The [011] step on the (100) surface of Co (Fm-3m) (no reconstruction, monolayer-high, from the (7 -1 1) vicinal surface with 8.6 Å wide terraces) was studied in DFT (PBEsol) (remark: the same calculation in r2SCAN+rVV10 missed its lab check), where its step formation energy E_step per unit cell along the step equals 211 meV and its step energy per unit length equals 86.1 meV/Å.